formula  symmetry  system  theory  remark  result
tetragonal Sr₄Sb₂O  I4mm  +1.2% equibiaxial strain in (001)  TM  doubtful  ΔE vs. the undeformed cell 2.653 meV/atom; average in-plane normal stress (+ tensile, − compressive) 1.178 GPa
rhombohedral In₃Al₂PSb₄  R3m  ε_biax = +3% in the (0001) plane, all other strains zero  r²SCAN+SOC  -  ΔE vs. the undeformed cell 20.08 meV/atom; average in-plane normal stress (+ tensile, − compressive) 3.243 GPa
trigonal MgZn₃Se₃Te  P3m1  +1% equibiaxial strain in (11-20)  GGA-PBEsol  -  ΔE vs. the undeformed cell 1.474 meV/atom; average in-plane normal stress (+ tensile, − compressive) 0.957 GPa
triclinic RbCdSbBr₃Cl₃  P1  uniaxial strain ∥ [100]: -0.8%  GGA-PBEsol  -  ΔE vs. the undeformed cell 0.079 meV/atom; uniaxial tensile stress (negative in compression) -0.098 GPa
rhombohedral ordered Cd₀.₂₅Zn₀.₇₅Te  R3m  uniaxial strain ∥ [11-20]: +3%  r²SCAN  -  ΔE vs. the undeformed cell 4.597 meV/atom; uniaxial tensile stress (negative in compression) 1.605 GPa
BaCF  C2/m  +1.2% biaxial strain in the (001) plane  GGA-PBEsol  -  ΔE vs. the undeformed cell 1.478 meV/atom; average in-plane normal stress (+ tensile, − compressive) 0.932 GPa
Cu2GeSTe2  Imm2  +3% uniaxial strain along [001]  PET-OMat-S (machine-learned potential)  -  ΔE vs. the undeformed cell 2.117 meV/atom; uniaxial tensile stress (negative in compression) 0.979 GPa
rhombohedral ordered Mg₀.₅Zn₀.₅Se  R-3m  -3.6% equibiaxial strain in (10-10)  r²SCAN  -  ΔE vs. the undeformed cell 24.49 meV/atom; average in-plane normal stress (+ tensile, − compressive) -5.941 GPa
tetragonal GaAl₄P₂As₃  I-4m2  uniaxial strain ∥ [110]: +1.5%, transverse dimensions constant  PET-OMat-S (machine-learned potential)  -  ΔE vs. the undeformed cell 1.782 meV/atom; uniaxial tensile stress (negative in compression) 1.666 GPa
wurtzite ZnTe  P63mc  +3.6% shear strain between [1-100] and [11-20]  Stillinger-Weber (force field)  -  ΔE vs. the undeformed cell 2.362 meV/atom; shear stress component 0.764 GPa
orthorhombic ordered SnS₁.₅Se₀.₅  Ima2  -3% equibiaxial strain in (001)  GGA-PBEsol  -  ΔE vs. the undeformed cell 12.18 meV/atom; average in-plane normal stress (+ tensile, − compressive) -2.801 GPa
CdSnSb2  I-42d  -2.4% biaxial strain in the (100) plane  GGA-PBEsol  -  ΔE vs. the undeformed cell 7.051 meV/atom; average in-plane normal stress (+ tensile, − compressive) -1.391 GPa
tetragonal NaAgAl₂S₄  I-4  -2% equibiaxial strain in (001)  r²SCAN  -  ΔE vs. the undeformed cell 2.516 meV/atom; average in-plane normal stress (+ tensile, − compressive) -0.930 GPa
orthorhombic RbNa₂H₃  Immm  uniaxial strain ∥ [001]: +0.75%  LDA  -  ΔE vs. the undeformed cell 0.003 meV/atom; uniaxial tensile stress (negative in compression) 0.271 GPa
elpasolite-type Cs₂NaAlF₆  -  -2% equibiaxial strain in (001)  PET-OMat-S (machine-learned potential)  -  ΔE vs. the undeformed cell 1.296 meV/atom; average in-plane normal stress (+ tensile, − compressive) -0.659 GPa
cubic Hf₃TaO  Pm-3m  uniaxial strain ∥ [110]: +3%  PET-OMat-S (machine-learned potential)  -  ΔE vs. the undeformed cell 8.500 meV/atom; uniaxial tensile stress (negative in compression) 5.157 GPa
rhombohedral K₂PbSe₂O₈  R-3m  -1.6% equibiaxial strain in (11-20)  r²SCAN  -  ΔE vs. the undeformed cell 2.088 meV/atom; average in-plane normal stress (+ tensile, − compressive) -1.410 GPa
tetragonal AgCu₂SbTe₄  I-42m  +1.5% equibiaxial strain in (110)  HSE  -  ΔE vs. the undeformed cell 3.488 meV/atom; average in-plane normal stress (+ tensile, − compressive) 1.232 GPa
rhombohedral Ga₃AlAs₃Sb  R3m  shear strain of +2.4% between the [0001] and [1-100] directions  GGA-PBEsol  -  ΔE vs. the undeformed cell 1.465 meV/atom; shear stress component 0.818 GPa
monoclinic CuNbO₃  C2/m  ε_biax = +2.4% in the (001) plane, all other strains zero  PET-OMAD-S+D3(BJ) (machine-learned potential)  -  ΔE vs. the undeformed cell 5.667 meV/atom; average in-plane normal stress (+ tensile, − compressive) 2.596 GPa
wurtzite AlAs  P6₃mc  uniaxial strain ∥ [0001]: +1.2%  PET-MAD-S 1.6 (machine-learned potential)  -  ΔE vs. the undeformed cell 1.317 meV/atom; uniaxial tensile stress (negative in compression) 1.573 GPa
orthorhombic Ta₂O₅  Pmmn  -1% equibiaxial strain in (001)  r²SCAN  -  ΔE vs. the undeformed cell 4.373 meV/atom; average in-plane normal stress (+ tensile, − compressive) -5.085 GPa
Si7Ge9  P3m1  +2.4% uniaxial strain along [0001], other dimensions held  r²SCAN  -  ΔE vs. the undeformed cell 7.430 meV/atom; uniaxial tensile stress (negative in compression) 4.507 GPa
tetragonal InAl₂NAs₂  I-4m2  +1% equibiaxial strain in (001)  SevenNet-0 (machine-learned potential)  -  ΔE vs. the undeformed cell 0.922 meV/atom; average in-plane normal stress (+ tensile, − compressive) 0.808 GPa